compound, space group, method, remark, calculated bandgap [eV]
KSmS2, R-3m, HSE06, 4f levels left out, 3.19